DFT results

- InAlSe2 (space group Pnma): PBEsol electron effective mass m* 0.26 m0
- BaMg3Se4 (barium magnesium selenide) (space group No. 194): r2SCAN electron effective mass m* 0.92 m0